Simulation summary

| Compound | Symmetry | Method | Average volume per atom [Å^3/atom] |
|---|---|---|---|
| La<sub>3</sub>Ir | Cmcm | r2SCAN meta-GGA | 32 |